## GaInNAs in Pmn21, -2% biaxial strain in the (001) plane
r²SCAN results
unit-cell edge length a: 3.703 angstrom
b lattice parameter: 7.323 angstrom
lattice constant c: 5.427 angstrom
density: 6.172 g/cm^3
nearest-neighbor distance averaged over all atoms: 2.113 angstrom
shortest Ga nearest-neighbour distance: 1.932 angstrom

## Ba₃Ti₂O₇ in I4/mmm, no. 139
HSE06 results
theoretical minimum direct band gap: 3.432 eV

## ScPtRhZn in I4̄m2, no. 119
PBEsol results
volume per atom: 14.9 Å3/atom

## KTlSeS in Ima2, no. 46, ε_[010] = +0.75%, uniaxial
r²SCAN results
strain energy: 0.171 meV atom⁻¹
uniaxial stress (tension positive): 0.258 GPa

## PtPd₃ in I4/mmm, no. 139
HISS results
electronic DOS in a window of about ±0.2 eV centered on the Fermi energy: 1.225 states/eV per atom
mean magnitude of the group velocity on the Fermi surface: 3.657 10⁵ m/s

## Sr₂CoZnO₂Se₂ in P3m1, no. 156, uniaxially strained by -1.5% along [112̄0], zero transverse strain
PBEsol results
remark: not the ground state; doubtful: the k-mesh, or the interpolation on it, may be too coarse
magnetic moment per atom: 0.36 μB/atom

## YCd₂SbO₆ in R3, no. 146, [0001], [112̄0] shear strain component = +0.75%
r²SCAN results
strain energy: 0.173 meV atom⁻¹
stress in shear: 0.563 GPa

## Zn₂Si in Fm3̄m, no. 225
r²SCAN results
volume per atom: 16.6 Å3/atom

## LuRuIn5 in P4/mmm
PET-MAD-S 1.6 (machine-learned potential) results
formation enthalpy: -0.35 eV/atom

## double perovskite Sr2AlTaO6 in Fm-3m
SCAN+rVV10 results
volume per atom: 11.7 Å3/atom

## CsI2 in C2/m
HSEsol results
volume per atom: 53.6 Å3/atom

## La₃LuS₆ in P3m1, no. 156
SCAN0 results
theoretical energy gap: 3.89 eV

## Cu2HgSnSSe3 in Cm
HISS+SOC results
volume per atom: 23.6 Å3/atom

## Sc₂S₂Se in Immm, no. 71, ε_[001] = +2%, uniaxial
r²SCAN results
strain energy: 1.828 meV atom⁻¹
uniaxial stress (tension positive): 1.394 GPa

## Mg₄TaNbN₆ in C2, no. 5
optB88-vdW results
formation enthalpy: -1.30 eV/atom

## ordered Rb₀.₈K₀.₂H in R3̄m, no. 166
r2SCAN+D3(BJ)-ATM results
theoretical energy gap: 3.38 eV

## Ga2AlP2Sb in Cm, on the lattice of Ga2AlP2As
HSE06 results
theoretical energy gap: 1.28 eV

## In4GaSb3Te3 in Pmm2
r²SCAN results
remark: doubtful: the gap is so narrow that the bands may be inverted
directional harmonic mean hole mass ⟨1/mh*⟩⁻¹: 0.266 mₑ

## YWN₃ in R3c, no. 161, at 10 GPa
PBEsol results
theoretical minimum direct band gap: 1.512 eV

## Tl₂PdClBr₃ in Amm2, no. 38
SCAN+rVV10 results
CBM effective mass: 0.68 mₑ

## TaW₃C₂N₂ in P3m1, no. 156
r²SCAN results
electronic DOS in a window of about ±0.2 eV centered on the Fermi energy: 0.308 states/eV per atom

## Ti₂Co in I4/mmm, no. 139
N12 results
formation enthalpy: -0.30 eV/atom

## Sr₂TeBr₂ in R3̄m, no. 166, ε_[0001] = +2.25%, uniaxial
rVV10 results
theoretical minimum direct band gap: 2.707 eV

## In4Al2N5Sb in P3m1
rev-vdW-DF2 results
remark: doubtful
electronic DOS in a window of about ±0.4 eV centered on the Fermi energy: 0.134 states/eV per atom

## CrF₆ in R3̄, no. 148, at 2 GPa
rVV10 results
volume per atom: 11.6 Å3/atom

## CsTlPb2Cl6 in R3
AM05 results
formation enthalpy: -1.27 eV/atom

## Cs₃BrI₂ in P3̄m1, no. 164
PBEsol results
volume per atom: 52.6 Å3/atom

## Ca₃BN₃ in P4/mmm, no. 123
LDA results
theoretical energy gap: 0.49 eV

## CuHg₂AlS₄ in I4̄, no. 82
r2SCAN+D3(BJ)-ATM results
CBM effective mass: 0.11 mₑ

## PtCoO₂ delafossite, (0001) plane strained biaxially by +2.4%
HSE06 results
electronic DOS in a window of about ±0.2 eV centered on the Fermi energy: 0.060 states/eV per atom
strain energy: 17.55 meV atom⁻¹
average in-plane stress (tensile positive): 10.91 GPa

## Ta3NbAs4Se4 in Pm
PBEsol results
electronic DOS in a window of about ±0.4 eV centered on the Fermi energy: 0.526 states/eV per atom
G_Hill: 55.21 GPa
E_VRH: 144.7 GPa
isotropic Poisson ratio (VRH): 0.311
longitudinal wave velocity of the polycrystalline aggregate: 4.675 km s⁻¹
S-wave velocity of the polycrystalline material: 2.450 km s⁻¹

## Ta₃Cu₂ in I4/mmm, no. 139, at 4 GPa
PBEsol results
remark: without LO-TO splitting
ω_max(Γ): 213 cm-1